Calculated properties

## TiCrRe2 (space group No. 225)
DFT (r2SCAN) results
bulk modulus: 286 GPa